Simulation summary

gaseous BaCl2, name: barium dichloride | ωB97M-V//ωB97X-D3(BJ) | weight of Ba-centered 6s orbitals in the relaxed anion's excess-electron orbital: 67 % | weight of the relaxed anion's excess-electron orbital outside the span of the occupied free-atom shells: 30 % | RMS orbital radius of the additional electron in the relaxed negative ion: 3.3 Å